First-principles data

At the r²SCAN level, V3SnC [Cmcm] shows a density of states at the Fermi energy of 0.39 per eV per atom.
At the r²SCAN level, ZrIrP [Pnma] shows a density of states at the Fermi energy of 0.13 per eV per atom.
According to r²SCAN, ordered BaAu3In0.5Al0.5 [C2/m] has a density of states at the Fermi energy of 0.36 per eV per atom.
According to r²SCAN, V12MoAu3 [Pmmm] has a density of states at the Fermi energy of 1.09 per eV per atom.
At the r²SCAN level, NiRhGe2 [Pmn21] shows a density of states at the Fermi energy of 0.30 per eV per atom.
According to r²SCAN, Mg3Rh2IrIn3 [P-62m] has a density of states at the Fermi energy of 0.44 per eV per atom.
According to r2SCAN+rVV10, Tb16B4Br23 [C2/m] has a density of states at the Fermi energy of 0.12 per eV per atom.
At the r²SCAN level, La3Cu4In2 [C2/m] shows a density of states at the Fermi energy of 0.65 per eV per atom.
At the r²SCAN level, Mg5Ni2Ga12 [Cmmm] shows a density of states at the Fermi energy of 0.30 per eV per atom.
At the r2SCAN+U level, BaV2SbO8 [P-3] shows a density of states at the Fermi energy of 0.20 per eV per atom.
According to r²SCAN, ScZr2Cu3 [P4/mmm] has a density of states at the Fermi energy of 0.62 per eV per atom.
At the r²SCAN level, Ca2ScRh5Ge2 [P4/mbm] shows a density of states at the Fermi energy of 0.33 per eV per atom.
According to r²SCAN, CoNi2Ir [Pmm2] has a density of states at the Fermi energy of 1.06 per eV per atom.
According to r²SCAN, La2Pt4Ga3Ge [P-4m2] has a density of states at the Fermi energy of 0.50 per eV per atom.
According to r²SCAN, YHfPd4Al2 [P-6m2] has a density of states at the Fermi energy of 0.59 per eV per atom.
At the r²SCAN level, Ba2Ni4Ga3Si [P-4m2] shows a density of states at the Fermi energy of 0.62 per eV per atom.
According to r²SCAN, La2Pt4AgAs3 [P-4m2] has a density of states at the Fermi energy of 0.49 per eV per atom.
According to r²SCAN, ScMgGe [Pnma] has a density of states at the Fermi energy of 0.53 per eV per atom.
At the r²SCAN level, VPt6Sn [P4/mmm] shows a density of states at the Fermi energy of 0.50 per eV per atom.
At the r²SCAN level, Y6P2Se3S [C2/m] shows a density of states at the Fermi energy of 0.31 per eV per atom.
At the r²SCAN level, CrGa [R-3m] shows a density of states at the Fermi energy of 0.34 per eV per atom.
At the r²SCAN level, Ca8RhAu2 [C2/m] shows a density of states at the Fermi energy of 0.89 per eV per atom.
According to r²SCAN, AgInGa11 [C2/m] has a density of states at the Fermi energy of 0.37 per eV per atom.
At the r²SCAN level, Co2Ni8Ge [C2/m] shows a density of states at the Fermi energy of 0.93 per eV per atom.
According to r²SCAN, SrAu4Bi [F-43m] has a density of states at the Fermi energy of 0.35 per eV per atom.
At the r²SCAN level, Ca3IrCu [Pmmn] shows a density of states at the Fermi energy of 0.32 per eV per atom.
At the r²SCAN level, Y5ScIn6 [Immm] shows a density of states at the Fermi energy of 0.51 per eV per atom.
At the r²SCAN level, RhIrP6 [C2/m] shows a density of states at the Fermi energy of 0.013 per eV per atom.
At the r2SCAN+rVV10 level, CsUSe2 [R-3m] shows a density of states at the Fermi energy of 0.10 per eV per atom.
At the r²SCAN level, AgMnSnSe4 [Imma] shows a density of states at the Fermi energy of 0.32 per eV per atom.
According to r²SCAN, CaY2Ni9 [R-3m] has a density of states at the Fermi energy of 0.69 per eV per atom.
At the r²SCAN level, Ta4WGeB2 [I4/mcm] shows a density of states at the Fermi energy of 0.22 per eV per atom.